CTiW (space group P3m1) by PET-OMat-S (machine-learned potential) → formation energy from the elements -0.50 eV per atom
HfN4TaZr2 (space group P-6m2) by PW91 → formation energy from the elements -1.58 eV per atom